a fit to the RPA's screening (on r2SCAN's bands) run on CsBaSb [Pnma] finished: inverse range of the screening = 1.08 Å⁻¹
a fit to the RPA's screening (on r2SCAN's bands) run on Cd2O(OH)2 [P-3m1] finished: inverse range of the screening = 1.37 Å⁻¹
a fit to the RPA's screening (on r2SCAN's bands) run on GaPN2 [Pc] finished: inverse range of the screening = 1.37 Å⁻¹
a fit to the RPA's screening (on r2SCAN's bands) run on AgInTe2 [P-4m2] finished: inverse range of the screening = 1.13 Å⁻¹
a fit to the RPA's screening (on r2SCAN's bands) run on Ag2CdTeI2 [Imm2] finished: inverse range of the screening = 1.15 Å⁻¹
a fit to the RPA's screening (on r2SCAN's bands) run on Na3PS4 [I-43m] finished: inverse range of the screening = 1.21 Å⁻¹
a fit to the RPA's screening (on r2SCAN's bands) run on KNbO3 [R-3] finished: inverse range of the screening = 1.35 Å⁻¹
a fit to the RPA's screening (on r2SCAN's bands) run on Na2ZnSnS4 [I-4] finished: inverse range of the screening = 1.16 Å⁻¹
a fit to the RPA's screening (on r2SCAN's bands) run on CdI2-type HfS2 finished: inverse range of the screening = 1.30 Å⁻¹
a fit to the RPA's screening (on r2SCAN's bands) run on ordered GeTe0.5Se0.5 [Cm] finished: inverse range of the screening = 1.22 Å⁻¹
a fit to the RPA's screening (on r2SCAN's bands) run on Tl2CaS2 [P-3m1] finished: inverse range of the screening = 1.18 Å⁻¹
a fit to the RPA's screening (on r2SCAN's bands) run on ordered ZnGe0.5Si0.5As2 [P2221] finished: inverse range of the screening = 1.21 Å⁻¹